Calculated properties

## HfZrN2 (P-3m1), on the lattice of HfMoN2
r²SCAN results
remark: doubtful
average distance from each atom to its closest neighbor: 2.208 angstrom

## orthorhombic Na$_2$ZnGe (Cmcm, no. 63), applied [010]–[100] shear of +2.4%
PBE results
average distance from each atom to its closest neighbor: 2.799 angstrom
distance from zinc to the closest atom in its first coordination shell: 2.451 angstrom
d$_{max}$ from Zn to its first coordination shell: 2.759 angstrom

## TiWS$_2$Se$_2$, nanosheet
PBEsol results
average distance from each atom to its closest neighbor: 2.441 angstrom
distance between the outermost atomic planes: 3.139 angstrom
cell length a: 3.311 angstrom
b: 5.712 angstrom
mean W-site bond distance (CN = 6): 2.473 angstrom

## orthorhombic gadolinium scandium oxide, +1.6% [010] uniaxial strain, lateral dimensions fixed
PBEsol results
average distance from each atom to its closest neighbor: 2.128 angstrom
distance from gadolinium to the closest atom in its first coordination shell: 2.258 angstrom
d$_{max}$ from Gd to its first coordination shell: 2.913 angstrom

## monoclinic Sc$_2$GaAlO$_6$ (Cm, no. 8), -1.5% [100] uniaxial strain, lateral dimensions fixed
PBEsol results
average distance from each atom to its closest neighbor: 1.906 angstrom
distance from oxygen to the closest atom in its first coordination shell: 1.779 angstrom
d$_{max}$ from O to its first coordination shell: 2.238 angstrom

## tetragonal SnSiO$_4$ (P$\bar{4}$2$_1$m, no. 113), constrained to the SnGeO$_4$ lattice
r²SCAN results
average distance from each atom to its closest neighbor: 1.869 angstrom
mean Si-site bond distance (CN = 6): 1.872 angstrom

## elemental bismuth-IV, applied [010]–[100] shear of +5.4%
PBE results
average distance from each atom to its closest neighbor: 3.309 angstrom
distance from bismuth to the closest atom in its first coordination shell: 3.298 angstrom
d$_{max}$ from Bi to its first coordination shell: 3.917 angstrom

## rhombohedral Hg$_2$PI (R3m, no. 160), +2.4% [11$\bar{2}$0] uniaxial strain, lateral dimensions fixed
PBE+D3(BJ) results
average distance from each atom to its closest neighbor: 2.616 angstrom
distance from mercury to the closest atom in its first coordination shell: 2.445 angstrom
d$_{max}$ from Hg to its first coordination shell: 2.568 angstrom

## monoclinic AlW$_3$Mo$_4$ (P2, no. 3), applied [010]–[100] shear of +2.4%
r²SCAN results
average distance from each atom to its closest neighbor: 2.694 angstrom
distance from tungsten to the closest atom in its first coordination shell: 2.687 angstrom
d$_{max}$ from W to its first coordination shell: 2.760 angstrom

## tetragonal hafnium titanate (I4$_1$/a, no. 88), constrained to the HfZrO$_4$ lattice
PBEsol results
average distance from each atom to its closest neighbor: 1.917 angstrom
mean Ti-site bond distance (CN = 4): 1.864 angstrom

## orthorhombic In$_4$P$_2$AsSb (Pmm2, no. 25), +2.25% [010] uniaxial strain, lateral dimensions fixed
PBE results
average distance from each atom to its closest neighbor: 2.671 angstrom
distance from antimony to the closest atom in its first coordination shell: 2.828 angstrom
d$_{max}$ from Sb to its first coordination shell: 2.835 angstrom

## gamma-GeTe (Pnma), +4.5% shear strain between [001] and [010]
rev-vdW-DF2 results
average distance from each atom to its closest neighbor: 2.866 angstrom
distance from germanium to the closest atom in its first coordination shell: 2.866 angstrom
d$_{max}$ from Ge to its first coordination shell: 3.280 angstrom

## hexagonal MnMoCN (P$\bar{6}$m2, no. 187), applied [0001]–[1$\bar{1}$00] shear of +3.38%
PBEsol results
average distance from each atom to its closest neighbor: 2.043 angstrom
distance from nitrogen to the closest atom in its first coordination shell: 2.038 angstrom
d$_{max}$ from N to its first coordination shell: 2.174 angstrom

## monoclinic HfTiMo$_2$C$_4$ (C2/m, no. 12), -3% [010] uniaxial strain, lateral dimensions fixed
r²SCAN results
average distance from each atom to its closest neighbor: 2.139 angstrom
distance from carbon to the closest atom in its first coordination shell: 2.115 angstrom
d$_{max}$ from C to its first coordination shell: 2.340 angstrom

## wurtzite aluminium nitride, +2.4% [0001] uniaxial strain, lateral dimensions fixed
PBEsol results
average distance from each atom to its closest neighbor: 1.903 angstrom
distance from aluminum to the closest atom in its first coordination shell: 1.903 angstrom
d$_{max}$ from Al to its first coordination shell: 1.928 angstrom

## hexagonal BTaC$_2$ (P6$_3$mc, no. 186), constrained to the BVC$_2$ lattice
PBEsol results
average distance from each atom to its closest neighbor: 1.750 angstrom
mean Ta-site bond distance (CN = 4): 2.070 angstrom

## hexagonal WMoS$_2$Se$_2$ (P$\bar{6}$m2, no. 187), under biaxial strain of +3% in the (0001) plane, other dimensions fixed
PBE+D3(BJ) results
average distance from each atom to its closest neighbor: 2.491 angstrom
distance from tungsten to the closest atom in its first coordination shell: 2.543 angstrom
d$_{max}$ from W to its first coordination shell: 2.543 angstrom

## trigonal In$_6$Sb$_5$N (P31m, no. 157), under biaxial strain of -3.6% in the (0001) plane, other dimensions fixed
r²SCAN results
average distance from each atom to its closest neighbor: 2.498 angstrom
distance from nitrogen to the closest atom in its first coordination shell: 2.154 angstrom
d$_{max}$ from N to its first coordination shell: 2.179 angstrom

## In$_2$SbBr, nanosheet, constrained to the In$_2$SbCl lattice
PBEsol results
average distance from each atom to its closest neighbor: 2.909 angstrom
distance between the outermost atomic planes: 3.937 angstrom
mean Br-site bond distance (CN = 4): 2.968 angstrom

## hexagonal TlGaSSe (P$\bar{6}$m2, no. 187), +3% [11$\bar{2}$0] uniaxial strain, lateral dimensions fixed
rVV10 results
average distance from each atom to its closest neighbor: 2.595 angstrom
distance from gallium to the closest atom in its first coordination shell: 2.457 angstrom
d$_{max}$ from Ga to its first coordination shell: 2.506 angstrom

## tetragonal PbTi$_2$HfO$_6$ (P4/mmm, no. 123), constrained to the BaTi$_2$HfO$_6$ lattice
PBEsol results
average distance from each atom to its closest neighbor: 2.066 angstrom
mean Pb-site bond distance (CN = 12): 2.973 angstrom

## trigonal Ga$_5$Al$_3$Se$_8$ (P3m1, no. 156), applied [1$\bar{1}$00]–[0001] shear of +2.25%
PBE+D3(BJ) results
average distance from each atom to its closest neighbor: 2.467 angstrom
distance from aluminum to the closest atom in its first coordination shell: 2.457 angstrom
d$_{max}$ from Al to its first coordination shell: 2.495 angstrom

## monoclinic Bi$_3$SbTe$_6$ (Cm, no. 8), under biaxial strain of +2% in the (100) plane, other dimensions fixed
PBE+D3(BJ) results
average distance from each atom to its closest neighbor: 3.094 angstrom
distance from bismuth to the closest atom in its first coordination shell: 3.079 angstrom
d$_{max}$ from Bi to its first coordination shell: 3.273 angstrom

## orthorhombic niobium(IV) oxide (Pbcn, no. 60), constrained to the TiO$_2$ lattice
PBEsol results
average distance from each atom to its closest neighbor: 1.942 angstrom
mean Nb-site bond distance (CN = 6): 1.982 angstrom